Simulation summary

| Formula | Space group | Theory | Remark | Result |
|---|---|---|---|---|
| Li5Al10Nb3V2N20 | P2_1/m, #11 | r2SCAN | - | density 3.90 g/cm³; cohesive energy 5.48 eV/atom |
| Rb2Te2 | P-62m, #189 | r2SCAN+rVV10 with independent particles and HSE06's gap, where absorption reaches 1 per μm | by direct transitions alone, 1.96 eV above the indirect gap | photon energy at which absorption reaches 1 per μm 3.16 eV |